Computed values

Crystal, Symmetry, Theory, Calculated bandgap [eV]
Zn2AuAgY4, "Pmm2, no. 25", HSEsol, 0.00